When the dissociation of adsorbed Ta(CH₃)NCl₂ to adsorbed TaNCl₂ and CH₃ on N-terminated ε-TaN(10-11) is calculated with harmonic transition-state theory on optB88-vdW//rev-vdW-DF2 (remark: the same calculation in rev-vdW-DF2 missed its lab check on barriers; an earlier saddle may be higher), the log10 of the forward rate constant in s⁻¹ (200 °C) is 6.8, the log10 of the forward rate constant in s⁻¹ (300 °C) is 7.8, the log10 of the forward rate constant in s⁻¹ (400 °C) is 8.5 and the log10 of the backward rate constant in s⁻¹ (300 °C, per site at unit coverages) is 2.9.

We ran G0W0@ωB97X-D3(BJ)//ωB97X-D3(BJ) on gaseous Pt(PF3)4 (name: tetrakis(trifluorophosphine)platinum) (remark: not checked against measurements) and found that its binding energy of occupied level 1 (counted from the highest, with levels of like energy grouped) is 9.6 eV, its binding energy of occupied level 2 (counted from the highest, with levels of like energy grouped) is 12.1 eV, its binding energy of occupied level 3 (counted from the highest, with levels of like energy grouped) is 14.6 eV, its binding energy of occupied level 4 (counted from the highest, with levels of like energy grouped) is 15.4 eV, its binding energy of occupied level 5 (counted from the highest, with levels of like energy grouped) is 16.2 eV and its binding energy of occupied level 6 (counted from the highest, with levels of like energy grouped) is 16.6 eV.

We ran RPBE//rev-vdW-DF2 on the reaction Co(iPr-dad)2* → Co(CH3CH(CH3)NCHCNCH(CH3)CH3)(iPr-dad)* + H* on Si-terminated CoSi2(111) precovered with 2.0 N(CH3)2 per nm² (1.49 nm² cell, iPr-dad: 1,4-diisopropyl-1,4-diazabutadiene) (remark: the barrier may be too high, as the path starts above the reactants' lowest state) and found that its energy of the transition state less that on the clean surface, both relative to the gas is 1.14 eV.

We ran rev-vdW-DF2//r2SCAN+rVV10 on the etch step Br2(g) → 2 Br (each on 1 Si), with the surface's Si-Si and Si-Si and Si-Si parted, and Si-Si formed (Br2 breaking its Br-Br bond) on bare Si(111)-(2×2) with adatoms and rest atoms (surface area of 1.54 nm² per cell) (remark: not checked against measurements) and found that its reaction energy (from the separated reactants to the product) is -3.09 eV.

We ran PW6B95-D3(BJ)//ωB97X-D3(BJ) on the homogeneous gas reaction WCl₅ + GeH₂ → W(GeH₂Cl)Cl₄ (bond insertion) (remark: the same calculation in ωB97M-V missed its lab check on transition metals' reaction enthalpies; strong spin-orbit coupling is left out; the bond is only partly broken in the product) and found that its reaction enthalpy at 298 K is -187.5 kJ/mol.

When the reaction CH3CH(CH3)CH3* → CH3CH(CH2)CH3* + H* on Al-terminated γ-TiAl(110) precovered with 4.4 Al(CH3) per nm² (in-plane cell area 1.37 nm²) is calculated with harmonic transition-state theory on optB88-vdW//rev-vdW-DF2 (remark: the same calculation in rev-vdW-DF2 missed its lab check on clean surfaces' barriers), the log10 of the forward rate constant in s⁻¹ (200 °C) is -5.6, the log10 of the forward rate constant in s⁻¹ (300 °C) is -2.5, the log10 of the forward rate constant in s⁻¹ (400 °C) is -0.4, the log10 of the backward rate constant in s⁻¹ (300 °C, per site at unit coverages) is 5.2 and the log10 of the reaction probability per collision from the gas (300 °C, if the layer doesn't block it) is -14.2.

We ran r2SCAN-D4//ωB97X-D3(BJ) on TaBr₄F + HF → TaBr₃F₂ + HBr (gas-phase protonolysis) (remark: the same calculation in ωB97M-V missed its lab check on transition metals' reaction enthalpies) and found that its reaction enthalpy at 298 K is -47.3 kJ/mol.

When an In atom (neighbours O at 2.12, 2.13, 2.14, 2.15, 2.18 and 2.29 Å; nearest metal Zn at 3.09 Å) in amorphous In-Zn oxide (In:Zn = 5:1) (defect-free, quenched sample 4) is calculated with DFT-r2SCAN (remark: not checked against measurements; a learned potential made the glass), the initial-state In 1s binding-energy shift (relative to its element's mean in the defect-free film) is -0.50 eV.